TaSi2(10-10)/Cu2HgSiS4(110) interface by r2SCAN+rVV10 => shortest distance across the interface 2.31 Å, dipole-induced potential shift at the interface -0.86 eV
amorphous Mg0.7Dy0.3O1.15 deposited on GaN by dielectric-dependent PBE0 (remark: a learned potential made the glass; 4f levels left out) => calculated band-gap energy of the gate insulator 5.587 eV